{"compound": "TiTaN2", "space_group": "I4_1/amd, #141", "system": "V_Ti–H complex, H next to 1 N, host N displaced off the lattice sites", "method": "DFT-r2SCAN", "remark": "the real crystal is probably full of vacancies, unlike this ideal one", "vibrational energy ħω of H in the fixed host (lowest of three modes) [meV]": 130, "vibrational energy ħω of H in the fixed host (middle of three modes) [meV]": 141, "vibrational energy ħω of H in the fixed host (highest of three modes) [meV]": 403}
{"compound": "Ta", "space_group": "P4_2/mnm, #136", "system": "H–vacancy complex, the lowest of the inequivalent Ta sites, H next to 4 Ta", "method": "DFT-r2SCAN", "vibrational energy ħω of H in the fixed host (lowest of three modes) [meV]": 96, "vibrational energy ħω of H in the fixed host (middle of three modes) [meV]": 104, "vibrational energy ħω of H in the fixed host (highest of three modes) [meV]": 143}
{"compound": "NbB2", "space_group": "P6/mmm", "system": "interstitial H, most stable site, H next to 1 B", "method": "DFT-r2SCAN", "remark": "the real crystal is probably full of vacancies, unlike this ideal one", "vibrational energy ħω of H in the fixed host (lowest of three modes) [meV]": 120, "vibrational energy ħω of H in the fixed host (middle of three modes) [meV]": 171, "vibrational energy ħω of H in the fixed host (highest of three modes) [meV]": 171}